Compound; Space group; Functional; Result
SrNb₂F₁₁; Ibam; r2SCAN meta-GGA; "Nb 4d orbital occupancy per atom 2.3; Nb 4d-band center vs. EF (occupied states) -7.44 eV; F 2p orbital occupancy per atom 5.5; F 2p-band center vs. EF (occupied states) -6.69 eV"
RbAmPo2; R-3m; r²SCAN+rVV10; theoretical electronic band gap 0.00 eV